When wurtzite Al0.67Sc0.33N with 16.7% Y on the cation sublattice ((0001) layer biaxially strained by -2%, one quasi-random Al24Sc16Y8N48 structure, one polar domain) is calculated with r²SCAN (remark: the same calculation in r2SCAN+rVV10 missed its lab check), the piezoelectric constant d33,f of a clamped film (along its normal) is 10.95 pm/V. When Ge-substituted Pca2₁ ZrO2, 6.25% of cation sites (Zr30Ge2O64 SQS (one configuration), (111) film, in-plane strain -1% biaxial, single domain, long axis labelled 1, polarization axis labelled 3 with its sense taken from the fluorite parent) is calculated with r²SCAN (remark: not checked against measurements), the piezoelectric constant d33,f of a clamped film (along its normal) is -6.78 pm/V. We ran r2SCAN+rVV10 on (Mg, Ti)-codoped w-GaN with Mg on 8.33% and Ti on 8.33% of cation sites ((0001) layer biaxially strained by -2%, one quasi-random Ga40Mg4Ti4N48 structure, one polar domain) (remark: this method missed its lab check) and found that its piezoelectric constant d33,f of a clamped film (along its normal) is 1.74 pm/V. When polar orthorhombic (Pca21) Hf0.5Zr0.5O2 with Ca on 3.12% of the cation sites and compensating vacancies on 1.56% of the O sites ((111) film at -2% biaxial strain, one quasi-random Zr16Hf15CaO63 cell, single domain, axis 1 the long one and 3 along the polarization as counted from fluorite) is calculated with GGA-PBEsol (remark: not checked against measurements), the piezoelectric constant d33,f of a clamped film (along its normal) is -3.75 pm/V. We ran HSE on wurtzite Zn0.67Mg0.33O with yttrium substituted on 12.5% of cation sites and a compensating cation-vacancy concentration of 6.25% of cation sites (zero stress, single Zn23Mg16Y6O48 SQS, monodomain state) (remark: the same calculation in r2SCAN+rVV10 missed its lab check) and found that its piezoelectric constant d33,f of a clamped film (along c) is 12.07 pm/V. When wurtzite GaN with Sc on 50% of the cation sites ((0001) film at -1% biaxial strain, one quasi-random Ga24Sc24N48 cell, single domain) is calculated with LDA (remark: the same calculation in r2SCAN+rVV10 missed its lab check), the piezoelectric constant d33,f of a clamped film (along its normal) is 15.58 pm/V. When wurtzite Al0.75Sc0.25N with 16.7% Y on the cation sublattice ((0001) layer biaxially strained by +3%, one quasi-random Al28Sc12Y8N48 structure, one polar domain) is calculated with r2SCAN+rVV10 (remark: this method missed its lab check), the piezoelectric constant d33,f of a clamped film (along its normal) is 22.26 pm/V. We ran r2SCAN+rVV10 on polar orthorhombic (Pca21) HfO2 with Sn on 6.25% of the cation sites ((111) film at -2% biaxial strain, one quasi-random Hf30Sn2O64 cell, single domain, axis 1 the long one and 3 along the polarization as counted from fluorite) (remark: not checked against measurements) and found that its piezoelectric constant d33,f of a clamped film (along its normal) is -2.52 pm/V. When polar orthorhombic (Pca21) ZrO2 with La on 6.25% of the cation sites, Gd on 6.25% of the cation sites and compensating vacancies on 3.12% of the O sites (stress-free, one quasi-random Zr28La2Gd2O62 cell, single domain, axis 1 the long one and 3 along the polarization as counted from fluorite) is calculated with GGA-PBEsol (remark: not checked against measurements; the polar phase is strongly distorted; functionals disagree widely), the piezoelectric constant d33,f of a clamped film (along c) is 3.00 pm/V. We ran r2SCAN+rVV10 on (Mg, Ta)-codoped w-AlN with Mg on 16.7% and Ta on 8.33% of cation sites ((0001) layer biaxially strained by 0%, one quasi-random Al36Mg8Ta4N48 structure, one polar domain) (remark: this method missed its lab check) and found that its piezoelectric constant d33,f of a clamped film (along its normal) is 6.38 pm/V. When (Mg, Si)-codoped w-AlN with Mg on 16.7% and Si on 16.7% of cation sites ((0001) layer biaxially strained by +1%, one quasi-random Al32Mg8Si8N48 structure, one polar domain) is calculated with r²SCAN (remark: the same calculation in r2SCAN+rVV10 missed its lab check), the piezoelectric constant d33,f of a clamped film (along its normal) is 4.95 pm/V. When wurtzite AlN with 16.7% Gd on the cation sublattice ((0001) layer biaxially strained by 0%, one quasi-random Al40Gd8N48 structure, one polar domain) is calculated with LDA (remark: the same calculation in r2SCAN+rVV10 missed its lab check), the piezoelectric constant d33,f of a clamped film (along its normal) is 6.11 pm/V. We ran r2SCAN+rVV10 on polar orthorhombic (Pca21) Hf0.5Zr0.5O2 with Gd on 6.25% of the cation sites and compensating vacancies on 1.56% of the O sites ((111) film at +3% biaxial strain, one quasi-random Hf15Zr15Gd2O63 cell, single domain, axis 1 the long one and 3 along the polarization as counted from fluorite) (remark: not checked against measurements) and found that its piezoelectric constant d33,f of a clamped film (along its normal) is 1.26 pm/V. When wurtzite AlN with Gd on 8.33% of the cation sites ((0001) film at -3% biaxial strain, one quasi-random Al44Gd4N48 cell, single domain) is calculated with LDA (remark: the same calculation in r2SCAN+rVV10 missed its lab check), the piezoelectric constant d33,f of a clamped film (along its normal) is 2.93 pm/V. When polar orthorhombic (Pca21) Hf0.5Zr0.5O2 with La on 6.25% of the cation sites and compensating vacancies on 1.56% of the O sites (Hf15Zr15La2O63 SQS (one configuration), (111) film, in-plane strain -1% biaxial, single domain, long axis labelled 1, polarization axis labelled 3 with its sense taken from the fluorite parent) is calculated with LDA (remark: not checked against measurements), the piezoelectric constant d33,f of a clamped film (along its normal) is -3.58 pm/V. We ran r²SCAN on polar orthorhombic (Pca21) ZrO2 with Al on 12.5% of the cation sites, Ge on 6.25% of the cation sites and compensating vacancies on 3.12% of the O sites (stress-free, one quasi-random Zr26Al4Ge2O62 cell, single domain, axis 1 the long one and 3 along the polarization as counted from fluorite) (remark: not checked against measurements; the polar phase is strongly distorted) and found that its piezoelectric constant d33,f of a clamped film (along c) is -11.30 pm/V. We ran r2SCAN+rVV10 on wurtzite AlN with 16.7% Lu on the cation sublattice ((0001) layer biaxially strained by 0%, one quasi-random Al40Lu8N48 structure, one polar domain) (remark: this method missed its lab check) and found that its piezoelectric constant d33,f of a clamped film (along its normal) is 6.37 pm/V. We ran r²SCAN on Ti-substituted Pca2₁ HfO2, 6.25% of cation sites (Hf30Ti2O64 SQS (one configuration), (111) film, in-plane strain 0% biaxial, single domain, long axis labelled 1, polarization axis labelled 3 with its sense taken from the fluorite parent) (remark: not checked against measurements) and found that its piezoelectric constant d33,f of a clamped film (along its normal) is -1.92 pm/V. When AlN (wurtzite, P6_3mc) (film orientation (0001), biaxial strain +1%, domain state: single) is calculated with GGA-PBEsol (remark: not checked against measurements), the piezoelectric constant d33,f of a clamped film (along its normal) is 5.50 pm/V. We ran r²SCAN on Pca21-phase Hf0.5Zr0.5O2 doped with 6.25% Al and 6.25% Gd (cation-site basis) and containing 3.12% compensating O vacancies (O-site basis) (fully relaxed, one Hf14Zr14Al2Gd2O62 special quasirandom structure (SQS), single-domain, x_1 along the long axis and x_3 along P, with P referenced to fluorite) (remark: not checked against measurements; functionals disagree widely) and found that its piezoelectric constant d33,f of a clamped film (along c) is -5.56 pm/V. When Al- and Nb-codoped o-HfO2 (Pca2₁), Al at 6.25% and Nb at 6.25% of the cation sublattice (Hf28Al2Nb2O64 SQS (one configuration), (001) film, in-plane strain 0% biaxial, single domain, long axis labelled 1, polarization axis labelled 3 with its sense taken from the fluorite parent) is calculated with r²SCAN (remark: not checked against measurements), the piezoelectric constant d33,f of a clamped film (along its normal) is -3.81 pm/V. When polar orthorhombic (Pca21) ZrO2 with Ba on 3.12% of the cation sites and compensating vacancies on 1.56% of the O sites (Zr31BaO63 SQS (one configuration), (111) film, in-plane strain -3% biaxial, single domain, long axis labelled 1, polarization axis labelled 3 with its sense taken from the fluorite parent) is calculated with GGA-PBEsol (remark: not checked against measurements), the piezoelectric constant d33,f of a clamped film (along its normal) is -5.72 pm/V. We ran r2SCAN+rVV10 on polar orthorhombic (Pca21) ZrO2 ((001) film at -2% biaxial strain, single domain, axis 1 the long one and 3 along the polarization as counted from fluorite) (remark: not checked against measurements) and found that its piezoelectric constant d33,f of a clamped film (along its normal) is -2.43 pm/V. We ran LDA on polar orthorhombic (Pca21) Hf0.5Zr0.5O2 with Mg on 3.12% of the cation sites and compensating vacancies on 1.56% of the O sites (Zr16Hf15MgO63 SQS (one configuration), (111) film, in-plane strain -3% biaxial, single domain, long axis labelled 1, polarization axis labelled 3 with its sense taken from the fluorite parent) (remark: not checked against measurements) and found that its piezoelectric constant d33,f of a clamped film (along its normal) is -3.99 pm/V. We ran GGA-PBEsol on La- and Ta-codoped o-HfO2 (Pca2₁), La at 12.5% and Ta at 12.5% of the cation sublattice (fully relaxed, one Hf24La4Ta4O64 special quasirandom structure (SQS), single-domain, x_1 along the long axis and x_3 along P, with P referenced to fluorite) (remark: not checked against measurements; the polar phase is strongly distorted) and found that its piezoelectric constant d33,f of a clamped film (along c) is -9.81 pm/V. We ran LDA on wurtzite Al0.75Sc0.25N with Si on 6.25% of the cation sites and compensating vacancies on 2.08% of the cation sites ((0001) film at +3% biaxial strain, one quasi-random Al32Sc12Si3N48 cell, single domain) (remark: the same calculation in r2SCAN+rVV10 missed its lab check; functionals disagree widely) and found that its piezoelectric constant d33,f of a clamped film (along its normal) is 33.88 pm/V. When Sn-substituted Pca2₁ Hf0.5Zr0.5O2, 6.25% of cation sites (Hf15Zr15Sn2O64 SQS (one configuration), (001) film, in-plane strain 0% biaxial, single domain, long axis labelled 1, polarization axis labelled 3 with its sense taken from the fluorite parent) is calculated with r2SCAN+rVV10 (remark: not checked against measurements), the piezoelectric constant d33,f of a clamped film (along its normal) is -4.72 pm/V. When wurtzite GaN with 16.7% Sc on the cation sublattice ((0001) layer biaxially strained by -2%, one quasi-random Ga40Sc8N48 structure, one polar domain) is calculated with GGA-PBEsol (remark: the same calculation in r2SCAN+rVV10 missed its lab check), the piezoelectric constant d33,f of a clamped film (along its normal) is 2.13 pm/V. When polar orthorhombic (Pca21) HfO2 with Mg on 3.12% of the cation sites and compensating vacancies on 1.56% of the O sites (Hf31MgO63 SQS (one configuration), (111) film, in-plane strain -1% biaxial, single domain, long axis labelled 1, polarization axis labelled 3 with its sense taken from the fluorite parent) is calculated with r²SCAN (remark: not checked against measurements), the piezoelectric constant d33,f of a clamped film (along its normal) is -2.33 pm/V. When wurtzite Al0.67Sc0.33N with B on 8.33% of the cation sites ((0001) film at -2% biaxial strain, one quasi-random Al28Sc16B4N48 cell, single domain) is calculated with r2SCAN+rVV10 (remark: this method missed its lab check), the piezoelectric constant d33,f of a clamped film (along its normal) is 6.84 pm/V. We ran r²SCAN on polar orthorhombic (Pca21) HfO2 with Sc on 6.25% of the cation sites and compensating vacancies on 1.56% of the O sites (Hf30Sc2O63 SQS (one configuration), (111) film, in-plane strain +2% biaxial, single domain, long axis labelled 1, polarization axis labelled 3 with its sense taken from the fluorite parent) (remark: not checked against measurements) and found that its piezoelectric constant d33,f of a clamped film (along its normal) is -0.07 pm/V. We ran LDA on polar orthorhombic (Pca21) ZrO2 with La on 6.25% of the cation sites and compensating vacancies on 1.56% of the O sites (Zr30La2O63 SQS (one configuration), (111) film, in-plane strain +1% biaxial, single domain, long axis labelled 1, polarization axis labelled 3 with its sense taken from the fluorite parent) (remark: not checked against measurements) and found that its piezoelectric constant d33,f of a clamped film (along its normal) is -1.33 pm/V.